r2SCAN+rVV10 run on non-crystalline As₂Se₃, one H2 molecule, guest at the saddle point, in the migration bottleneck of one glass model, centred 2.31 Å from the nearest atom before gas insertion, tightest contact H to Se 2.45 Å (remark: a learned potential made the glass; a lower path may be missing) finished: harmonic vibrational frequency of the guest's highest mode with the glass atoms frozen = 4240 cm^-1, rigid-host harmonic frequency ω of guest mode 2 (in descending order of frequency) = 590 cm^-1, 3rd largest harmonic wavenumber of the guest species with the host immobilized = 540 cm^-1, rigid-host harmonic frequency ω of guest mode 4 (in descending order of frequency) = 330 cm^-1, rigid-host harmonic frequency ω of guest mode 5 (in descending order of frequency) = 230 cm^-1
binary-encounter-Bethe (BEB) theory on G0W0 levels//ωB97X-D3(BJ) run on gaseous Se(iPr)2, name: diisopropylselenium (remark: not checked against measurements) finished: electron impact energy at maximum σ_ion = 68 eV
HSE run on β-Ga2O3 [C2/m], Be on Ga's site next to Fe on Ga's site, charge -1, spin 5/2, on the Ga site with 4 O at a mean 1.84 Å and the Ga site with 6 O at a mean 2.00 Å, about C1 symmetry, nucleus: Fe with 6 O at 1.91 to 2.26 Å, part of the defect and with the most spin finished: N↑ − N↓ in the atom's Voronoi cell = 4.289 electrons, s-orbital spin population in the atom's PAW sphere = 0.013 electrons, Np↑ − Np↓ in the atom's PAW sphere = 0.027 electrons, d contribution to the site's PAW-sphere spin magnetisation = 4.207 electrons
DD-RSH-CAM run on clausthalite (lead selenide), interstitial ruthenium atom (remark: this charge state isn't settled) finished: nearest-neighbour Ru–Se distance, charge state +1 = 2.63 angstrom
ωB97X-D3(BJ) run on reactant complex (RC) for RhF₆ + CH₃CH(CH₃)OH → Rh(CH₃CH(CH₃)O)F₅ + HF (protolysis, gas phase), quartet state finished: d(H–F) for the bond formed by the reaction = 1.13 angstrom, bond order (Mayer) of the H–F bond formed on going from reactants to products = 0.52
one-shot HSE06 on r2SCAN+rVV10 orbitals and geometries run on unsupported (101) thin film of I41/amd anatase TiO₂ with a thickness of 6 metal-atom layers, 2×1, bare, 1 Zn for Ti and 1 O vacancy per cell (39 Å²), dopants in the cation layer just beneath the outermost one (remark: not checked against measurements) finished: solution energy (taking up wurtzite ZnO and giving off rutile TiO2) = 1.579 eV per Zn
r2SCAN+rVV10 run on amorphous SiO₂ surface bearing 1.4 free OH groups per square nanometer, etch step (*O)3Si(OH) + HCl(g) → (*O)2SiCl(OH) + *OH (HCl breaking the Si-O back bond), reacting Si initially has O nearest neighbors at 1.62, 1.63, 1.65 and 1.66 Å and loses its bond to the one at 1.66 Å, 1.45 nm² cell (remark: one patch of a glass that a learned potential made; one site of one small amorphous model; the surface is metastable, as it has a lower form) finished: Si-Cl distance at the transition state (a bond that the reaction forms) = 2.83 Å, O-H distance at the transition state (a bond that the reaction forms) = 1.06 Å, chlorine–hydrogen separation in the transition state for the bond that breaks = 1.73 angstrom, silicon–oxygen separation in the transition state for the bond that breaks = 1.87 angstrom
RPBE run on titanium nitride (TiN) [Fm3̄m, #225], ordered alloy with Cu substituting for 1 of 8 Ti atoms, neutral Ti₇CuN₈ supercell, space group R3m, uniaxial tension along [100], all other stress components relaxed (remark: the cell distorts with no load, and only one orientation of that was followed) finished: tensile stress (true) at 8.8% extension = 14.7 GPa, tensile stress (true) at 9.1% extension = 14.0 GPa, tensile stress (true) at 9.4% extension = 13.7 GPa, tensile stress (true) at 10% extension = 13.1 GPa
r²SCAN run on monoclinic zirconium dioxide, fluorine–silicon complex (F_O–Si_Zr), q = -1, 4-fold coordinated O site, host O–Zr bond lengths 2.15–2.27 Å (remark: such values missed their lab check, which had only other elements) finished: initial-state Zr 3d core-level binding energy shift relative to the pristine crystal for an atom 2.9 Å from the defect center = -0.03 eV, initial-state Zr 3d core-level binding energy shift relative to the pristine crystal for an atom 3.0 Å from the defect center = -0.08 eV, initial-state Zr 3d core-level binding energy shift relative to the pristine crystal for an atom 3.1 Å from the defect center = -0.13 eV, mean initial-state Zr 3d binding energy shift of 2 atoms at 3.9 Å from the defect centre, relative to the pristine crystal = -0.31 eV, initial-state Zr 3d core-level binding energy shift relative to the pristine crystal for an atom 4.0 Å from the defect center = -0.13 eV, initial-state Zr 3d core-level binding energy shift relative to the pristine crystal for an atom 4.1 Å from the defect center = -0.33 eV
LAK on r2SCAN geometries run on amorphous In-Ga-Zn-O (In:Ga:Zn = 2:1:3), O atom (bonded to 2 In and 2 Zn; to 3 In and 1 Zn without the defect; 2.03 Å from the defect) at an O vacancy (charge +2; the missing O was bonded to 1 In and 3 Zn; nearest metals Zn at 1.9 Å, Zn at 2.1 Å, In at 2.5 Å, Zn at 2.6 Å and Zn at 3.1 Å) (remark: such values missed their lab check; a learned potential made the glass; the sign means little, as η is near 1) finished: electric quadrupole coupling constant C_Q of the O-17 nucleus = -1.97 MHz
ωB97X-D3(BJ) run on reactant complex of the gas-phase abstraction Rh(C2H4)2(acac) + Cl → Rh(CH3C(O)CHC(CH2)O)(C2H4)2 + HCl, doublet; acac: acetylacetonate finished: entropy difference ΔS vs. free reactants (298 K, 1 bar) = -119.2 J/(mol K), additional inter-reactant Rh–Cl bond distance = 2.45 angstrom, Rh-Cl Mayer bond order (extra bond between the reactants) = 0.86, sum of Hirshfeld atomic charges Σq over the fragment from reactant 1 = 0.39 e, net spin population on the first reactant fragment = 0.80
r²SCAN run on 4H-silicon carbide, silicon–hydrogen complex (Si_C–Hᵢ), lowest-energy configuration for each charge state (remark: not checked against measurements) finished: min eig(Pij), elastic dipole tensor, q = +1, EF − E_VBM = 0 (positive for expansion) = 19.6 eV, middle eigenvalue of the elastic dipole tensor, charge state +1, EF at the valence band maximum (positive for lattice expansion) = 23.8 eV, P_max(q = +1, EF = E_VBM), largest eigenvalue of the elastic dipole tensor (positive = expansion) = 24.9 eV
HSE06 on r2SCAN geometries run on amorphous InGaZnO4, H that isn't a hydroxyl's at an O vacancy holding one H (charge 0; with one electron trapped on metals) (remark: not checked against measurements; a learned potential made the glass; such forms are almost never the stable ones; most sites may ionize in a larger cell; some sites aren't minima in HSE06; some sites ionize in HSE06; some sites have a separate and much higher structure than the next lower charge's) finished: mean ¹H Fermi contact hyperfine coupling across 34 sites = 70 MHz, lowest ¹H A_iso among 34 sites = 3.0 MHz, highest ¹H isotropic hyperfine coupling A_iso among 34 sites = 265 MHz, site-to-site variation in the isotropic ¹H hyperfine coupling (1σ, 34 sites) = 73 MHz, Fermi contact term for ¹H, mean over the 6 sites bonded to 1 Ga and 1 Zn = 71 MHz
HSE06-D3(BJ)//r2SCAN+rVV10 run on fluorinated m-HfO₂(1̄11) with 18.3 F/nm², reaction Hf* + 4 F* + 2 iPrOH(g) → Hf vacancy + HfF2(OiPr)2(g) + 2 HF(g) at a top Hf atom (originally bonded to 6 F; already out on the surface, 6.3 Å from its lattice site), 1.31 nm² supercell with the surface rebuilt (remark: r2SCAN+rVV10 missed its lab check on which materials etch; the surface has many rebuilt forms, and lower ones may exist; the surface is metastable, as it has a lower form) finished: overall reaction energy per atom removed = 3.09 eV
rev-vdW-DF2 run on clean Ir(111) surface, band of the antisymmetric N-C stretch of CH3 bonded to N (mixed with the rock of CH3 bonded to N; the higher in wavenumber of 2 such; one mode per cell) at the reacting site after the step SiMe3* → SiMe2* + Me* (earlier: SiMe3(NMe2) dissociates at its bond to NMe2), cell covering 1.0 square nanometres (remark: not checked against measurements; the product may have lower forms) finished: IIR per cell (E ⊥ surface) = 0.0 km/mol
DD-r2SCAN run on magnesium oxide (MgO), rhenium incorporated on the magnesium sublattice, lowest-energy configuration for each charge state (remark: the supercell may bias an open shell's anisotropy; not checked against measurements) finished: lower bound over defect orientations of the formation energy change per unit tensile biaxial strain in the (001) plane, charge +1, Fermi level at VBM = -81 meV/%, largest (most positive) strain derivative of the formation energy among defect orientations, (001) biaxial tension, charge state +1, Fermi level at the valence band maximum = -51 meV/%, minimum ∂E_form/∂ε over orientations, uniaxial tension along [110] with lateral relaxation, charge state +1, Fermi level at Ev = -38 meV/%, max ∂E_form/∂ε for [110] uniaxial stress, tension positive, maximum taken over orientations, charge state q = +1, εF = VBM = -24 meV/%